## adsorbed CH2CHNH2 on Si-terminated NiSi2(111)
optB88-vdW//rev-vdW-DF2 results
remark: the same calculation in rev-vdW-DF2 missed its lab check on binding energies
G_ads (harmonic), 10 Pa, 200 °C: 0.36 eV
G_ads (harmonic), 10 Pa, 300 °C: 0.65 eV
G_ads (harmonic), 10 Pa, 400 °C: 0.95 eV

## Al(CH2CHCH2)I2(ads) on RhAl(110) with Al/Rh termination
r2SCAN+rVV10//rev-vdW-DF2 results
remark: the same calculation in rev-vdW-DF2 missed its lab check on binding energies; some starts fell apart, so it may be short-lived
G_ads (harmonic), 10 Pa, 200 °C: -2.36 eV
G_ads (harmonic), 10 Pa, 300 °C: -2.05 eV
G_ads (harmonic), 10 Pa, 400 °C: -1.75 eV

## CH3CHNCH3 on Al-terminated θ-CuAl2(001)
optB88-vdW//rev-vdW-DF2 results
remark: the same calculation in rev-vdW-DF2 missed its lab check on binding energies
G_ads (harmonic), 10 Pa, 200 °C: -0.83 eV
G_ads (harmonic), 10 Pa, 300 °C: -0.54 eV
G_ads (harmonic), 10 Pa, 400 °C: -0.26 eV

## IrI3* on Ir(111)
rev-vdW-DF2 results
remark: this method missed its lab check on binding energies
G_ads (harmonic), 10 Pa, 200 °C: -4.65 eV
G_ads (harmonic), 10 Pa, 300 °C: -4.35 eV
G_ads (harmonic), 10 Pa, 400 °C: -4.04 eV

## adsorbed TaI3 on Al-terminated Al3Ta(110)
RPBE//rev-vdW-DF2 results
remark: the same calculation in rev-vdW-DF2 missed its lab check on binding energies
G_ads (harmonic), 10 Pa, 200 °C: -1.78 eV
G_ads (harmonic), 10 Pa, 300 °C: -1.48 eV
G_ads (harmonic), 10 Pa, 400 °C: -1.19 eV

## atomic Cl adsorbate/Ni(111) system
rev-vdW-DF2 results
remark: this method missed its lab check on binding energies
G_ads (harmonic), 10 Pa, 200 °C: -2.64 eV
G_ads (harmonic), 10 Pa, 300 °C: -2.44 eV
G_ads (harmonic), 10 Pa, 400 °C: -2.23 eV

## Mo2N(001) slab (β phase, Mo/N termination) with (CH3)3CNH2 adsorbed
rev-vdW-DF2 results
remark: this method missed its lab check on binding energies
G_ads (harmonic), 10 Pa, 200 °C: -0.27 eV
G_ads (harmonic), 10 Pa, 300 °C: -0.01 eV
G_ads (harmonic), 10 Pa, 400 °C: 0.26 eV

## SiF2 adsorbed on Si-terminated CoSi2(111)
optB88-vdW//rev-vdW-DF2 results
remark: the same calculation in rev-vdW-DF2 missed its lab check on binding energies
G_ads (harmonic), 10 Pa, 200 °C: -0.64 eV
G_ads (harmonic), 10 Pa, 300 °C: -0.39 eV
G_ads (harmonic), 10 Pa, 400 °C: -0.14 eV